Task: estimate the r2SCAN meta-GGA result for O on N's site in a stack of monoclinic HfO2(010) between TiN(001) electrodes with 7.5 more O per nm² (4.4 angstrom beneath interface no. 1 within the electrode, bonding partners 6 Ti, 9.4×10¹³ per square centimetre) (remark: one site in one model; not checked against measurements).
Answer: formation energy at the electrode's Fermi level (against O2 molecules and N2 molecules) -2.11 eV